DFT results

Q: What does r²SCAN give for Sc6Zr2N in #15 (remark: metallic, and in good metals electrons carry most of the heat)?
A: The K/μ is 1.76, the longitudinal wave speed c_L is 5.78 km/s, the speed of sound (transverse waves) is 3.29 km/s, the average sound velocity is 3.65 km/s, the θ_Debye is 390 K and the κ_ph,min is 0.88 W/(m·K).

Task: estimate the r²SCAN+U result for Ni2MnSnO6 in R3.
Answer: K/μ 2.01, longitudinal wave speed c_L 7.39 km/s, speed of sound (transverse waves) 4.04 km/s, average sound velocity 4.50 km/s, θ_Debye 618 K and κ_ph,min 1.8 W/(m·K)

Task: estimate the r²SCAN result for Zr3AlS in #63 (remark: metallic, and in good metals electrons carry most of the heat).
Answer: K/μ 2.20, longitudinal wave speed c_L 6.00 km/s, speed of sound (transverse waves) 3.19 km/s, average sound velocity 3.57 km/s, θ_Debye 390 K and κ_ph,min 0.93 W/(m·K)

Q: What does r²SCAN+rVV10 give for Pd3Te4 in #166 (remark: metallic, and in good metals electrons carry most of the heat)?
A: The K/μ is 2.57, the longitudinal wave speed c_L is 3.42 km/s, the speed of sound (transverse waves) is 1.73 km/s, the average sound velocity is 1.94 km/s, the θ_Debye is 202 K and the κ_ph,min is 0.47 W/(m·K).

Q: What does r²SCAN+rVV10 give for C3H3N7O3 in #2?
A: The K/μ is 1.89, the longitudinal wave speed c_L is 3.90 km/s, the speed of sound (transverse waves) is 2.17 km/s, the average sound velocity is 2.42 km/s, the θ_Debye is 329 K and the κ_ph,min is 0.96 W/(m·K).

Task: estimate the r²SCAN result for Sc3Ni2Cu in #164 (remark: metallic, and in good metals electrons carry most of the heat).
Answer: K/μ 2.42, longitudinal wave speed c_L 5.58 km/s, speed of sound (transverse waves) 2.88 km/s, average sound velocity 3.22 km/s, θ_Debye 381 K and κ_ph,min 0.99 W/(m·K)

Task: estimate the r²SCAN result for NbW8 in I4/mmm (remark: metallic, and in good metals electrons carry most of the heat).
Answer: K/μ 2.06, longitudinal wave speed c_L 5.27 km/s, speed of sound (transverse waves) 2.86 km/s, average sound velocity 3.19 km/s, θ_Debye 376 K and κ_ph,min 0.96 W/(m·K)

Task: estimate the r²SCAN result for Ca10Pt7Ge3 in #193 (remark: metallic, and in good metals electrons carry most of the heat).
Answer: K/μ 2.91, longitudinal wave speed c_L 3.89 km/s, speed of sound (transverse waves) 1.89 km/s, average sound velocity 2.12 km/s, θ_Debye 221 K and κ_ph,min 0.52 W/(m·K)

Q: What does r²SCAN+U give for ScWMoO6 in #163?
A: The K/μ is 1.92, the longitudinal wave speed c_L is 6.85 km/s, the speed of sound (transverse waves) is 3.80 km/s, the average sound velocity is 4.23 km/s, the θ_Debye is 556 K and the κ_ph,min is 1.6 W/(m·K).

Task: estimate the r²SCAN result for Sc4Mg3Ni in #123 (remark: metallic, and in good metals electrons carry most of the heat).
Answer: K/μ 1.93, longitudinal wave speed c_L 5.74 km/s, speed of sound (transverse waves) 3.17 km/s, average sound velocity 3.54 km/s, θ_Debye 379 K and κ_ph,min 0.87 W/(m·K)

Task: estimate the r²SCAN+U result for Ba2Y2Mn4O11 in #65.
Answer: K/μ 1.83, longitudinal wave speed c_L 6.57 km/s, speed of sound (transverse waves) 3.70 km/s, average sound velocity 4.11 km/s, θ_Debye 530 K and κ_ph,min 1.5 W/(m·K)

Q: What does r²SCAN+rVV10 give for Cs3AuCl2 in #71?
A: The K/μ is 2.52, the longitudinal wave speed c_L is 2.26 km/s, the speed of sound (transverse waves) is 1.15 km/s, the average sound velocity is 1.29 km/s, the θ_Debye is 110 K and the κ_ph,min is 0.21 W/(m·K).

Task: estimate the r²SCAN+rVV10 result for Ba4SeS3 in #65.
Answer: K/μ 1.75, longitudinal wave speed c_L 4.20 km/s, speed of sound (transverse waves) 2.39 km/s, average sound velocity 2.66 km/s, θ_Debye 246 K and κ_ph,min 0.48 W/(m·K)

Task: estimate the r²SCAN result for Tb2RuGe2 in #12 (remark: metallic, and in good metals electrons carry most of the heat).
Answer: K/μ 1.86, longitudinal wave speed c_L 4.43 km/s, speed of sound (transverse waves) 2.48 km/s, average sound velocity 2.76 km/s, θ_Debye 299 K and κ_ph,min 0.69 W/(m·K)

Q: What does r²SCAN give for stannite CFTS?
A: The K/μ is 2.59, the longitudinal wave speed c_L is 5.05 km/s, the speed of sound (transverse waves) is 2.55 km/s, the average sound velocity is 2.86 km/s, the θ_Debye is 315 K and the κ_ph,min is 0.77 W/(m·K).

Task: estimate the r²SCAN result for Ti2Pd2GaAl in #187 (remark: metallic, and in good metals electrons carry most of the heat).
Answer: K/μ 2.64, longitudinal wave speed c_L 5.49 km/s, speed of sound (transverse waves) 2.76 km/s, average sound velocity 3.09 km/s, θ_Debye 371 K and κ_ph,min 0.99 W/(m·K)

Q: What does r²SCAN give for SrMg2Ga2N4 in #8?
A: The K/μ is 1.74, the longitudinal wave speed c_L is 6.92 km/s, the speed of sound (transverse waves) is 3.95 km/s, the average sound velocity is 4.39 km/s, the θ_Debye is 558 K and the κ_ph,min is 1.5 W/(m·K).

Q: What does r²SCAN give for Sc5Ag4Al in #123 (remark: metallic, and in good metals electrons carry most of the heat)?
A: The K/μ is 2.41, the longitudinal wave speed c_L is 4.88 km/s, the speed of sound (transverse waves) is 2.52 km/s, the average sound velocity is 2.82 km/s, the θ_Debye is 310 K and the κ_ph,min is 0.75 W/(m·K).

Q: What does r²SCAN give for SrCa3La2Sb2O12 in #1?
A: The K/μ is 2.03, the longitudinal wave speed c_L is 6.33 km/s, the speed of sound (transverse waves) is 3.45 km/s, the average sound velocity is 3.85 km/s, the θ_Debye is 477 K and the κ_ph,min is 1.3 W/(m·K).

Task: estimate the r²SCAN result for La2CuSi in #38 (remark: metallic, and in good metals electrons carry most of the heat).
Answer: K/μ 2.22, longitudinal wave speed c_L 3.73 km/s, speed of sound (transverse waves) 1.98 km/s, average sound velocity 2.21 km/s, θ_Debye 223 K and κ_ph,min 0.49 W/(m·K)

Q: What does r²SCAN give for quadruple perovskite PrCu3Ru4O12 (remark: metallic, and in good metals electrons carry most of the heat)?
A: The K/μ is 2.57, the longitudinal wave speed c_L is 6.96 km/s, the speed of sound (transverse waves) is 3.52 km/s, the average sound velocity is 3.95 km/s, the θ_Debye is 539 K and the κ_ph,min is 1.6 W/(m·K).

Q: What does r²SCAN give for Pd5SnSb in P4/mmm (remark: metallic, and in good metals electrons carry most of the heat)?
A: The K/μ is 3.81, the longitudinal wave speed c_L is 4.38 km/s, the speed of sound (transverse waves) is 1.93 km/s, the average sound velocity is 2.18 km/s, the θ_Debye is 251 K and the κ_ph,min is 0.68 W/(m·K).

Q: What does r²SCAN give for Ti2TaZn in #123 (remark: metallic, and in good metals electrons carry most of the heat)?
A: The K/μ is 2.79, the longitudinal wave speed c_L is 4.58 km/s, the speed of sound (transverse waves) is 2.26 km/s, the average sound velocity is 2.53 km/s, the θ_Debye is 295 K and the κ_ph,min is 0.77 W/(m·K).

Task: estimate the r²SCAN result for Ir3Zn2Ga2 in #166 (remark: metallic, and in good metals electrons carry most of the heat).
Answer: K/μ 3.42, longitudinal wave speed c_L 4.41 km/s, speed of sound (transverse waves) 2.02 km/s, average sound velocity 2.28 km/s, θ_Debye 276 K and κ_ph,min 0.78 W/(m·K)

Task: estimate the r²SCAN result for Pr2O2(CN2) in #164.
Answer: K/μ 5.09, longitudinal wave speed c_L 5.23 km/s, speed of sound (transverse waves) 2.07 km/s, average sound velocity 2.34 km/s, θ_Debye 276 K and κ_ph,min 0.81 W/(m·K)

Task: estimate the r²SCAN result for Sr3MgPtO6 in #167.
Answer: K/μ 1.77, longitudinal wave speed c_L 5.69 km/s, speed of sound (transverse waves) 3.23 km/s, average sound velocity 3.59 km/s, θ_Debye 449 K and κ_ph,min 1.2 W/(m·K)

Q: What does r²SCAN+U give for rubidium iron pyrophosphate in #14?
A: The K/μ is 1.53, the longitudinal wave speed c_L is 5.70 km/s, the speed of sound (transverse waves) is 3.37 km/s, the average sound velocity is 3.73 km/s, the θ_Debye is 464 K and the κ_ph,min is 1.2 W/(m·K).

Q: What does r²SCAN+rVV10 give for Ba2Au3InBi4 in #115 (remark: metallic, and in good metals electrons carry most of the heat)?
A: The K/μ is 4.54, the longitudinal wave speed c_L is 2.68 km/s, the speed of sound (transverse waves) is 1.11 km/s, the average sound velocity is 1.25 km/s, the θ_Debye is 120 K and the κ_ph,min is 0.28 W/(m·K).

Task: estimate the r²SCAN+rVV10 result for Rb3InP2 in P-1.
Answer: K/μ 2.03, longitudinal wave speed c_L 2.94 km/s, speed of sound (transverse waves) 1.61 km/s, average sound velocity 1.79 km/s, θ_Debye 164 K and κ_ph,min 0.32 W/(m·K)

Q: What does r²SCAN give for Cr6BC3 in #38 (remark: metallic, and in good metals electrons carry most of the heat)?
A: The K/μ is 1.34, the longitudinal wave speed c_L is 8.11 km/s, the speed of sound (transverse waves) is 4.96 km/s, the average sound velocity is 5.48 km/s, the θ_Debye is 778 K and the κ_ph,min is 2.3 W/(m·K).

Task: estimate the r²SCAN+rVV10 result for La3PI3 in #214 (remark: metallic, and in good metals electrons carry most of the heat).
Answer: K/μ 1.84, longitudinal wave speed c_L 3.43 km/s, speed of sound (transverse waves) 1.93 km/s, average sound velocity 2.14 km/s, θ_Debye 196 K and κ_ph,min 0.38 W/(m·K)

Q: What does r²SCAN give for Rh4Zn2SnSi in #123 (remark: metallic, and in good metals electrons carry most of the heat)?
A: The K/μ is 2.56, the longitudinal wave speed c_L is 5.53 km/s, the speed of sound (transverse waves) is 2.81 km/s, the average sound velocity is 3.15 km/s, the θ_Debye is 390 K and the κ_ph,min is 1.1 W/(m·K).